First-principles data

Compound & System & Method & Remark & Activation energy for defect diffusion (charge +1, 100–400 °C) [eV] & log10 of the diffusion prefactor in cm²/s (charge +1, 100 to 400 °C) \\
\hline
interstitial H in amorphous InGaZnO4 & 168-atom sample no. 8 & HISS + transition-state theory with r²SCAN prefactors & a learned potential made the glass; the activation energy is too high, to judge by measurements; corrected for the glass's own relaxation & 1.42 & -1.6 \\